diamond cubic tin, 2 GPa by GGA-PBEsol => electronic density of states near the Fermi level (within about 0.2 eV) 0.054 states/eV per atom
Cu5Mg3 (C222) by GGA-PBE => electronic density of states near the Fermi level (within about 0.2 eV) 0.315 states/eV per atom
TaWCo6 (P4/mmm), +0.8% biaxial strain in the (001) plane by GGA-PBEsol => electronic density of states near the Fermi level (within about 0.2 eV) 0.964 states/eV per atom, energy relative to the unstrained structure 2.003 meV atom⁻¹, average in-plane stress (tensile positive) 3.568 GPa
alpha-MnTe (P63/mmc) by GGA-PBEsol (remark: doubtful) => electronic density of states near the Fermi level (within about 0.2 eV) 0.186 states/eV per atom
rutile niobium dioxide, 2 GPa by r²SCAN => electronic density of states near the Fermi level (within about 0.2 eV) 0.445 states/eV per atom
SnPd3 (P-6m2), +2.4% (0001) biaxial strain, out-of-plane dimension fixed by LDA (remark: doubtful) => electronic density of states near the Fermi level (within about 0.2 eV) 0.722 states/eV per atom
Al2MgCGe (P3m1), uniaxial strain ε = -2.4% along [0001] by SCAN => electronic density of states near the Fermi level (within about 0.2 eV) 0.111 states/eV per atom
hcp osmium by vdW-DF-cx => electronic density of states near the Fermi level (within about 0.2 eV) 0.597 states/eV per atom, average Fermi velocity 7.979 10⁵ m/s
SnNiAg2 (Pm), +2.25% (001) biaxial strain, out-of-plane dimension fixed by LDA => electronic density of states near the Fermi level (within about 0.2 eV) 0.452 states/eV per atom
V3Sb2 (R-3m) by r²SCAN => electronic density of states near the Fermi level (within about 0.2 eV) 0.785 states/eV per atom
ordered Sn0.5Ge0.5 (Fmmm), under +3.6% shear between [100] and [010] by SCAN => electronic density of states near the Fermi level (within about 0.2 eV) 0.380 states/eV per atom, average Fermi velocity 9.021 10⁵ m/s
rocksalt silver fluoride, uniaxial strain ε = -2.4% along [001] by revPBE (remark: doubtful) => electronic density of states near the Fermi level (within about 0.2 eV) 0.161 states/eV per atom
iron carbonate (R-3c), 5 GPa by LDA => electronic density of states near the Fermi level (within about 0.2 eV) 0.855 states/eV per atom, spin polarization P close to the Fermi level -100 %, highest spin moment of any atom 3.517 Bohr magnetons [measured: FeCO3 (calcite type, R-3c) at ambient pressure: ordered moment = 5 μB (for Fe, neutron diffraction)]
D022 titanium trialuminide, +3% (001) biaxial strain, out-of-plane dimension fixed by LDA => electronic density of states near the Fermi level (within about 0.2 eV) 0.524 states/eV per atom, average Fermi velocity 4.020 10⁵ m/s
CoPtSi2 (P2_1) by GGA-PBE => electronic density of states near the Fermi level (within about 0.2 eV) 0.405 states/eV per atom
SnSiSe4 (Cmmm) by GGA-PBE => electronic density of states near the Fermi level (within about 0.2 eV) 0.296 states/eV per atom